DFT results

rhombohedral SiTe [R3m] (no spin) was studied in r²SCAN+rVV10, where its formation energy per atom equals 0.24 eV per atom.
Within r2SCAN meta-GGA, PbBrCl [R-3m] is found to have a formation energy per atom of -1.21 eV per atom.